(101) face of α-cristobalite (SiO2) bearing 4.9 single silanols (≡Si–OH) per square nanometre, reaction O-Si(SiCl3)Cl2* + H2O + NH3 → O-Si(SiCl3)Cl(OH)* + NH3·HCl (co-reactant's ligand exchange; following O-H* + Si2Cl6 → O-Si(SiCl3)Cl2* + HCl; the grafted Si is bonded to one O of the surface; SiCl3 = trichlorosilyl), simulation cell of area 1.63 nm²
functional: rev-vdW-DF2//r2SCAN+rVV10
remark: r2SCAN+rVV10 missed its lab check on barriers
reaction barrier with respect to the adsorbed initial state: 0.19 eV
ΔE‡ relative to separated reactants: -1.04 eV
reverse barrier from the adsorbed products: 1.12 eV